Task: estimate the RPBE result for the (112) surface plane of Co2 Zn1 Zr2 [Immm, orthorhombic].
Answer: RPBE ΔE_ads(*N) -1.21 eV

Task: estimate the r²SCAN+rVV10 result for CdCl2-type NiCl2.
Answer: E_form -1.13 eV/atom
As measured, NiCl2 (R-3m) has a formation enthalpy of -75.5 kcal/mol (298 K).

Task: estimate the r²SCAN+rVV10 result for Cd4Se3S [Pmm2].
Answer: net magnetization 0.00 Bohr magnetons per atom

Task: estimate the DFT-PBEsol result for the (0001) surface of YHf2B6 [P6/mmm].
Answer: surface energy γ 2.97 J/m²

Task: estimate the DFT-r2SCAN result for Sc1 Zr11 [P6/mmm, hexagonal].
Answer: V/N 23.4 Å³ per atom

Task: estimate the r²SCAN+rVV10 result for Pd2S3 [Pmmn].
Answer: V/N 21.2 Å³ per atom

Task: estimate the DFT-r2SCAN result for the (121) surface plane of Ca1 Mg1 P2 Pt2 [Pmc2_1, orthorhombic].
Answer: surface energy γ 1.14 J/m²

Task: estimate the r²SCAN+rVV10 result for As3 Cs1 Hf2 O12 [R-3c, rhombohedral].
Answer: calculated density 5.21 g/cm³, ΔE vs. competing phases -38 meV atom⁻¹ and atomization energy per atom 5.54 eV/atom